Computed values

r²SCAN gives Si: silicon with 3 P added and 4 Si removed, in charge state +1, structure 4ed56d a net change in energy since the start of -1.98 eV.